formula & system & theory & remark & result \\
\hline
bare Ru(0001) slab & surface Ru atom (bonded to 9 Ru, and to Cl of the adsorbate; level with the adsorbate-free surface's top heavy atom; one of 3 alike) beside intact adsorbed SiCl4, θ = 0.99 nm⁻² & RPBE ΔSCF on r²SCAN+rVV10 geometries & its lab check passed, but had no case like this; at best metastable, as a reacted form is lower & binding energy of the Ru 3d5/2 photoemission line (zero at the Fermi level, calibrated using one measured line) 279.67 eV; ΔEB(Ru 3d5/2) relative to the substrate line -0.32 eV \\
bare RuAl(110) & surface Ru atom (bonded to 6 Al and 4 Ru, and to Cl of the adsorbate; 0.1 Å above the adsorbate-free surface's top heavy atom; one of 2 alike) beside intact adsorbed SiH2Cl2, coverage 1.00 per nm² & RPBE ΔSCF on r²SCAN+rVV10 geometries & its lab check passed, but had no case like this; its calibration, in a metal, may not carry over; at best metastable, as a reacted form is lower & binding energy of the Ru 3d5/2 photoemission line (zero at the Fermi level, calibrated using one measured line) 278.70 eV \\